{"formula": "WTiO4", "sg": "Imm2", "case": "(100) surface, 8.0 Å film", "xc": "DFT (PBEsol)", "γ_surf [J/m^2]": 0.6}
{"formula": "TiSSe", "sg": "P63mc, hexagonal", "case": "two-dimensional (2D) nanosheet, N = 2 layers", "xc": "PBE+D3(BJ)", "D(E) averaged from about 0.2 eV below to about 0.2 eV above E_F [states/eV per atom]": 0.255}
{"formula": "CuO", "sg": "P42/mmc", "case": "(101) surface, 7.6 Å film", "xc": "DFT (r2SCAN)", "remark": "doubtful: it includes the strain energy of another functional's geometry", "γ_surf [J/m^2]": 0.8}
{"formula": "Sc9B3InSn2", "sg": "P-3m1, trigonal", "xc": "TPSS", "D(E) averaged from about 0.4 eV below to about 0.4 eV above E_F [states/eV per atom]": 0.458}